Simulation summary

Formula & Symmetry & Case & Method & Density of states within about 0.4 eV of the Fermi level [states/eV per atom] \\
\hline
Y$_{8}$PtP$_{3}$Te$_{4}$ & R$\bar{3}$m & tellurium-site chlorine (site 1 of 2), 25% Cl doping & DFT (PBEsol) & 0.530 \\
Ba$_{2}$Sn$_{2}$Sb$_{3}$ & P$\bar{1}$ & neutral tin-on-antimony antisite defect (site 2 of 3), 28 atoms/cell & rMS-RPBEl & 0.323 \\